Computed values

## CH4 adsorbed on Rh(211)
rev-vdW-DF2 results
remark: this method missed its lab check on binding energies
harmonic free energy of adsorption at 10 Pa and 200 °C: 0.65 eV
harmonic free energy of adsorption at 10 Pa and 300 °C: 0.83 eV
harmonic free energy of adsorption at 10 Pa and 400 °C: 1.00 eV

## CH3CH2CH3 adsorbed on Ru(10-15)
rev-vdW-DF2 results
remark: this method missed its lab check on binding energies
harmonic free energy of adsorption at 10 Pa and 200 °C: 0.48 eV
harmonic free energy of adsorption at 10 Pa and 300 °C: 0.71 eV
harmonic free energy of adsorption at 10 Pa and 400 °C: 0.95 eV

## NbH3Cp2 adsorbed on Si-terminated NbSi2(10-12)
rev-vdW-DF2 results
remark: this method missed its lab check on binding energies
harmonic free energy of adsorption at 10 Pa and 200 °C: -0.15 eV
harmonic free energy of adsorption at 10 Pa and 300 °C: 0.12 eV
harmonic free energy of adsorption at 10 Pa and 400 °C: 0.39 eV

## Al(CH₃)₂Cl* on γ-TiAl(110) with Al termination
r2SCAN+rVV10//rev-vdW-DF2 results
remark: the same calculation in rev-vdW-DF2 missed its lab check on binding energies; the slab's lower magnetic state isn't used
harmonic free energy of adsorption at 10 Pa and 200 °C: -0.11 eV
harmonic free energy of adsorption at 10 Pa and 300 °C: 0.17 eV
harmonic free energy of adsorption at 10 Pa and 400 °C: 0.45 eV

## CH₃CCH adsorbate on the silicon-terminated (112) face of tetragonal-phase MoSi₂
r2SCAN+rVV10//rev-vdW-DF2 results
remark: the same calculation in rev-vdW-DF2 missed its lab check on binding energies
harmonic free energy of adsorption at 10 Pa and 200 °C: -0.95 eV
harmonic free energy of adsorption at 10 Pa and 300 °C: -0.67 eV
harmonic free energy of adsorption at 10 Pa and 400 °C: -0.39 eV

## SiF₃CH₃ on the Si-terminated (111) surface of C54-phase TiSi₂
optB88-vdW//rev-vdW-DF2 results
remark: the same calculation in rev-vdW-DF2 missed its lab check on binding energies
harmonic free energy of adsorption at 10 Pa and 200 °C: 0.78 eV
harmonic free energy of adsorption at 10 Pa and 300 °C: 1.00 eV
harmonic free energy of adsorption at 10 Pa and 400 °C: 1.22 eV

## cyclo[C(CH2CH3)CH2CH2CH2CH2CH] adsorbed on Mo(321)
rev-vdW-DF2 results
remark: this method missed its lab check on binding energies
harmonic free energy of adsorption at 10 Pa and 200 °C: -0.56 eV
harmonic free energy of adsorption at 10 Pa and 300 °C: -0.27 eV
harmonic free energy of adsorption at 10 Pa and 400 °C: 0.02 eV

## adsorbed WBr₅ on W(110)
rev-vdW-DF2 results
remark: this method missed its lab check on binding energies; some starts fell apart, so it may be short-lived
harmonic free energy of adsorption at 10 Pa and 200 °C: -4.69 eV
harmonic free energy of adsorption at 10 Pa and 300 °C: -4.40 eV
harmonic free energy of adsorption at 10 Pa and 400 °C: -4.12 eV

## cyclo[CH₂CH₂CH₂CHCH] on Ni-terminated δ-Ni₂Si(100) (axes b < a < c)
r2SCAN+rVV10//rev-vdW-DF2 results
remark: the same calculation in rev-vdW-DF2 missed its lab check on binding energies
harmonic free energy of adsorption at 10 Pa and 200 °C: -0.46 eV
harmonic free energy of adsorption at 10 Pa and 300 °C: -0.19 eV
harmonic free energy of adsorption at 10 Pa and 400 °C: 0.08 eV

## Ir(Me-amd)(CO)2 adsorbed on Si-terminated IrSi(011) (axes b < a < c), Me-amd: N,N'-dimethylacetamidinate
r2SCAN+rVV10//rev-vdW-DF2 results
remark: the same calculation in rev-vdW-DF2 missed its lab check on binding energies
harmonic free energy of adsorption at 10 Pa and 200 °C: -2.44 eV
harmonic free energy of adsorption at 10 Pa and 300 °C: -2.09 eV
harmonic free energy of adsorption at 10 Pa and 400 °C: -1.74 eV

## cyclo[CH(CH3)CH2CH2CH2CH2] adsorbed on Si-terminated ZrSi2(021) (axes c < a < b)
rev-vdW-DF2 results
remark: this method missed its lab check on binding energies
harmonic free energy of adsorption at 10 Pa and 200 °C: 0.71 eV
harmonic free energy of adsorption at 10 Pa and 300 °C: 0.96 eV
harmonic free energy of adsorption at 10 Pa and 400 °C: 1.20 eV

## HCl surface species on a NiSi₂(111) slab with silicon termination
r2SCAN+rVV10//rev-vdW-DF2 results
remark: the same calculation in rev-vdW-DF2 missed its lab check on binding energies
harmonic free energy of adsorption at 10 Pa and 200 °C: 0.74 eV
harmonic free energy of adsorption at 10 Pa and 300 °C: 0.92 eV
harmonic free energy of adsorption at 10 Pa and 400 °C: 1.11 eV